Calculated properties

3C-SiC, Fe_{C} defect, q = +2, spin moment 2 μB, Fe relaxed off-site into an interstitial-vacancy-like configuration, defect density 1e20 cm⁻³, without phonon-carrier scattering
functional: r2SCAN + T-matrix and Boltzmann transport
remark: this method missed its lab check on dopants that give free carriers; the defect's scattering is probably a little low; leaves out scattering by the defect's spin or reorientation; may not be converged in the phonon mesh
lattice contribution to the thermal conductivity at 200 K: 278 W/m·K
lattice contribution to the thermal conductivity at 400 K: 154 W/m·K
lattice contribution to the thermal conductivity at 600 K: 112 W/m·K

beta-Ga2O3 (C2/m), vacancy on Ga's site, octahedral Ga site, charge -3, no free-carrier scattering, 1e20 defects/cm³, averaged over directions
functional: r2SCAN + T-matrix and Boltzmann transport
remark: this method missed its lab check on dopants that give free carriers; the defect's scattering is probably a little low; a lower structure may have been missed; this charge state may not be the stable one
lattice contribution to the thermal conductivity at 200 K: 19.9 W/m·K
lattice contribution to the thermal conductivity at 400 K: 10.6 W/m·K
lattice contribution to the thermal conductivity at 600 K: 7.37 W/m·K

ZnInGaO4 (R3m), Se on O's site, ordered model, (1 Ga + 3 Zn)-coordinated O site, neutral, 1e20 defects/cm³, averaged over directions
functional: r2SCAN + T-matrix and Boltzmann transport
remark: this method missed its lab check; the real, disordered material conducts heat much less well
lattice contribution to the thermal conductivity at 200 K: 30.9 W/m·K
lattice contribution to the thermal conductivity at 400 K: 14.2 W/m·K
lattice contribution to the thermal conductivity at 600 K: 9.41 W/m·K

zincblende AlAs, Li_{Al} defect, defects of charge -2 at 1 × 10²⁰ cm⁻³, no scattering by free electrons or holes
functional: PBEsol (partly with r2SCAN force constants) + T-matrix and Boltzmann transport
remark: the same calculation in r2SCAN missed its lab check on dopants that give free carriers; the defect's scattering is probably a little low; the change in the bonds probably reaches beyond the atoms calculated
lattice contribution to the thermal conductivity at 200 K: 43.1 W/m·K
lattice contribution to the thermal conductivity at 400 K: 24.8 W/m·K
lattice contribution to the thermal conductivity at 600 K: 17.6 W/m·K

cubic GaAs, Ru_{Ga} defect, defects of charge +1 at 1 × 10²⁰ cm⁻³, no scattering by free electrons or holes
functional: r2SCAN + T-matrix and Boltzmann transport
remark: this method missed its lab check on dopants that give free carriers; the defect's scattering is probably a little low
lattice contribution to the thermal conductivity at 200 K: 54.3 W/m·K
lattice contribution to the thermal conductivity at 400 K: 26.7 W/m·K
lattice contribution to the thermal conductivity at 600 K: 17.3 W/m·K

α-Al2O3 (R-3c), N on O's site, charge +5, N relaxed off the site, like an interstitial beside a vacancy, no free-carrier scattering, 1e20 defects/cm³, averaged over directions
functional: PBEsol (partly with r2SCAN force constants) + T-matrix and Boltzmann transport
remark: the same calculation in r2SCAN missed its lab check on dopants that give free carriers; the defect's scattering is probably a little low
lattice contribution to the thermal conductivity at 200 K: 36.9 W/m·K
lattice contribution to the thermal conductivity at 400 K: 18.0 W/m·K
lattice contribution to the thermal conductivity at 600 K: 12.8 W/m·K

zincblende GaSb (F-43m), Mg_{Ga} defect, defects of charge -1 at 1 × 10²⁰ cm⁻³, no scattering by free electrons or holes
functional: HSE06 (partly with r2SCAN force constants) + T-matrix and Boltzmann transport
remark: the same calculation in r2SCAN missed its lab check on dopants that give free carriers; the defect's scattering is probably a little low
lattice contribution to the thermal conductivity at 200 K: 34.8 W/m·K
lattice contribution to the thermal conductivity at 400 K: 19.8 W/m·K
lattice contribution to the thermal conductivity at 600 K: 13.7 W/m·K

cubic AlSb, H_{Sb} defect, charge state -2, off-site H (interstitial–vacancy-like), free-carrier scattering neglected, defect concentration 1×10²⁰ cm⁻³
functional: r2SCAN + T-matrix and Boltzmann transport
remark: this method missed its lab check on dopants that give free carriers; the defect's scattering is probably a little low; rough, as an atom is too loosely held to be harmonic
lattice contribution to the thermal conductivity at 200 K: 9.79 W/m·K
lattice contribution to the thermal conductivity at 400 K: 7.33 W/m·K
lattice contribution to the thermal conductivity at 600 K: 5.99 W/m·K

zincblende Ge0.5Si0.5, Sb_{Si} defect, ordered host, 1×10²⁰ defects per cm³ in charge state +1, excluding free-carrier scattering
functional: r2SCAN + T-matrix and Boltzmann transport
remark: this method missed its lab check on dopants that give free carriers; the real, disordered material conducts heat much less well
lattice contribution to the thermal conductivity at 200 K: 72.6 W/m·K
lattice contribution to the thermal conductivity at 400 K: 42.8 W/m·K
lattice contribution to the thermal conductivity at 600 K: 31.9 W/m·K

bromellite (BeO), Zn_{Be} defect, uncharged defects at 1E20/cm3, mean over crystal directions
functional: PBEsol (partly with r2SCAN force constants) + T-matrix and Boltzmann transport
remark: the same calculation in r2SCAN missed its lab check
lattice contribution to the thermal conductivity at 200 K: 233 W/m·K
lattice contribution to the thermal conductivity at 400 K: 145 W/m·K
lattice contribution to the thermal conductivity at 600 K: 102 W/m·K

2H-AlN, Ti_{Al} defect, charge state 0, 1 unpaired electron, defect density 1e20 cm⁻³, isotropic average
functional: HSE06 (partly with r2SCAN force constants) + T-matrix and Boltzmann transport
remark: the same calculation in r2SCAN missed its lab check; leaves out scattering by the defect's spin or reorientation
lattice contribution to the thermal conductivity at 200 K: 278 W/m·K
lattice contribution to the thermal conductivity at 400 K: 135 W/m·K
lattice contribution to the thermal conductivity at 600 K: 92.0 W/m·K

C (Fd-3m), N on C's site, charge -1, no free-carrier scattering, 1e20 defects/cm³
functional: PBEsol (partly with r2SCAN force constants) + T-matrix and Boltzmann transport
remark: the same calculation in r2SCAN missed its lab check on dopants that give free carriers; from a small supercell, whose images affect the defect strongly
lattice contribution to the thermal conductivity at 200 K: 1900 W/m·K
lattice contribution to the thermal conductivity at 400 K: 717 W/m·K
lattice contribution to the thermal conductivity at 600 K: 547 W/m·K

cubic BN, P_{i} defect, defects of charge +3 at 1 × 10²⁰ cm⁻³, no scattering by free electrons or holes
functional: HSE06 (partly with r2SCAN force constants) + T-matrix and Boltzmann transport
remark: the same calculation in r2SCAN missed its lab check on dopants that give free carriers; the defect's scattering is probably a little low; from a small supercell, whose images affect the defect strongly
lattice contribution to the thermal conductivity at 200 K: 610 W/m·K
lattice contribution to the thermal conductivity at 400 K: 258 W/m·K
lattice contribution to the thermal conductivity at 600 K: 212 W/m·K

MgO (Fm-3m), vanadium-for-magnesium substitution, neutral defect with 3 unpaired electrons, concentration 1 × 10²⁰ cm⁻³
functional: HSE06 (partly with r2SCAN force constants) + T-matrix and Boltzmann transport
remark: the same calculation in r2SCAN missed its lab check; leaves out scattering by the defect's spin or reorientation
lattice contribution to the thermal conductivity at 200 K: 78.2 W/m·K
lattice contribution to the thermal conductivity at 400 K: 36.5 W/m·K
lattice contribution to the thermal conductivity at 600 K: 23.1 W/m·K

diamond cubic Si (Fd-3m), Cr on Si's site, neutral, 2 unpaired electrons, 1e20 defects/cm³
functional: HSE06 (partly with r2SCAN force constants) + T-matrix and Boltzmann transport
remark: the same calculation in r2SCAN missed its lab check; leaves out scattering by the defect's spin or reorientation; from a small supercell, whose images affect the defect strongly
lattice contribution to the thermal conductivity at 200 K: 122 W/m·K
lattice contribution to the thermal conductivity at 400 K: 65.3 W/m·K
lattice contribution to the thermal conductivity at 600 K: 46.0 W/m·K

wurtzite ZnO (P63mc), As_{O} defect, -1 charge state, 1 × 10²⁰ defects per cm³, excluding scattering by free carriers, isotropic average
functional: HSE06 (partly with r2SCAN force constants) + T-matrix and Boltzmann transport
remark: the same calculation in r2SCAN missed its lab check on dopants that give free carriers; the defect's scattering is probably a little low
lattice contribution to the thermal conductivity at 200 K: 44.7 W/m·K
lattice contribution to the thermal conductivity at 400 K: 23.5 W/m·K
lattice contribution to the thermal conductivity at 600 K: 15.9 W/m·K

cubic BAs, Ru_{B} defect, defects of charge +1 at 1 × 10²⁰ cm⁻³, no scattering by free electrons or holes
functional: PBEsol (partly with r2SCAN force constants) + T-matrix and Boltzmann transport
remark: the same calculation in r2SCAN missed its lab check on dopants that give free carriers; from a small supercell, whose images affect the defect strongly
lattice contribution to the thermal conductivity at 200 K: 192 W/m·K
lattice contribution to the thermal conductivity at 400 K: 129 W/m·K
lattice contribution to the thermal conductivity at 600 K: 102 W/m·K

monoclinic ZrO2 (P21/c), Al on Zr's site, charge -1, no free-carrier scattering, 1e20 defects/cm³, averaged over directions
functional: PBEsol (partly with r2SCAN force constants) + T-matrix and Boltzmann transport
remark: the same calculation in r2SCAN missed its lab check on dopants that give free carriers; the defect's scattering is probably a little low; the host's anharmonic force constants fit less well than usual
lattice contribution to the thermal conductivity at 200 K: 14.3 W/m·K
lattice contribution to the thermal conductivity at 400 K: 7.26 W/m·K
lattice contribution to the thermal conductivity at 600 K: 5.11 W/m·K

ZB InAs, Sb_{In} defect, defects of charge +2 at 1 × 10²⁰ cm⁻³, no scattering by free electrons or holes
functional: HSE06 (partly with r2SCAN force constants) + T-matrix and Boltzmann transport
remark: the same calculation in r2SCAN missed its lab check on dopants that give free carriers; the defect's scattering is probably a little low
lattice contribution to the thermal conductivity at 200 K: 33.6 W/m·K
lattice contribution to the thermal conductivity at 400 K: 16.2 W/m·K
lattice contribution to the thermal conductivity at 600 K: 10.3 W/m·K

beta-Si3N4, Fe_{Si} defect, charge state -2, 4 unpaired electrons, free-carrier scattering neglected, defect concentration 1 × 10²⁰ cm⁻³, directionally averaged
functional: r2SCAN + T-matrix and Boltzmann transport
remark: this method missed its lab check on dopants that give free carriers; the defect's scattering is probably a little low; leaves out scattering by the defect's spin or reorientation; may not be converged in the phonon mesh; this method makes the pure crystal's conductivity far too high
lattice contribution to the thermal conductivity at 200 K: 91.9 W/m·K
lattice contribution to the thermal conductivity at 400 K: 54.0 W/m·K
lattice contribution to the thermal conductivity at 600 K: 40.3 W/m·K

monoclinic HfO2, H_{i} defect, +1 charge state, 1 × 10²⁰ defects per cm³, excluding scattering by free carriers, isotropic average
functional: PBEsol (partly with r2SCAN force constants) + T-matrix and Boltzmann transport
remark: the same calculation in r2SCAN missed its lab check on dopants that give free carriers; the defect's scattering is probably a little low; the host's anharmonic force constants fit less well than usual
lattice contribution to the thermal conductivity at 200 K: 20.3 W/m·K
lattice contribution to the thermal conductivity at 400 K: 9.20 W/m·K
lattice contribution to the thermal conductivity at 600 K: 6.17 W/m·K

diamond-cubic Ge (Fd-3m), Ti on Ge's site, neutral, 1e20 defects/cm³
functional: r2SCAN + T-matrix and Boltzmann transport
remark: this method missed its lab check
lattice contribution to the thermal conductivity at 200 K: 47.6 W/m·K
lattice contribution to the thermal conductivity at 400 K: 27.5 W/m·K
lattice contribution to the thermal conductivity at 600 K: 19.5 W/m·K

cubic BP, As_{B} defect, q = +1, 1 unpaired spin, defect density 1e20 cm⁻³, without phonon-carrier scattering
functional: PBEsol (partly with r2SCAN force constants) + T-matrix and Boltzmann transport
remark: the same calculation in r2SCAN missed its lab check on dopants that give free carriers; leaves out scattering by the defect's spin or reorientation; from a small supercell, whose images affect the defect strongly
lattice contribution to the thermal conductivity at 200 K: 232 W/m·K
lattice contribution to the thermal conductivity at 400 K: 119 W/m·K
lattice contribution to the thermal conductivity at 600 K: 86.1 W/m·K

zincblende InP (F-43m), Si_{i} defect, defects of charge +2 at 1 × 10²⁰ cm⁻³, no scattering by free electrons or holes
functional: r2SCAN + T-matrix and Boltzmann transport
remark: this method missed its lab check on dopants that give free carriers; the defect's scattering is probably a little low
lattice contribution to the thermal conductivity at 200 K: 37.4 W/m·K
lattice contribution to the thermal conductivity at 400 K: 20.5 W/m·K
lattice contribution to the thermal conductivity at 600 K: 14.1 W/m·K

rutile GeO2, Al_{Ge} defect, -1 charge state, 1 × 10²⁰ defects per cm³, excluding scattering by free carriers, isotropic average
functional: HSE06 (partly with r2SCAN force constants) + T-matrix and Boltzmann transport
remark: the same calculation in r2SCAN missed its lab check on dopants that give free carriers; the defect's scattering is probably a little low
lattice contribution to the thermal conductivity at 200 K: 83.8 W/m·K
lattice contribution to the thermal conductivity at 400 K: 34.5 W/m·K
lattice contribution to the thermal conductivity at 600 K: 21.9 W/m·K

wurtzite GaN (P63mc), Pb_{Ga} defect, +1 charge state, 1 × 10²⁰ defects per cm³, excluding scattering by free carriers, isotropic average
functional: HSE06 (partly with r2SCAN force constants) + T-matrix and Boltzmann transport
remark: the same calculation in r2SCAN missed its lab check on dopants that give free carriers; the defect's scattering is probably a little low; from a small supercell, whose images affect the defect strongly
lattice contribution to the thermal conductivity at 200 K: 136 W/m·K
lattice contribution to the thermal conductivity at 400 K: 81.4 W/m·K
lattice contribution to the thermal conductivity at 600 K: 60.0 W/m·K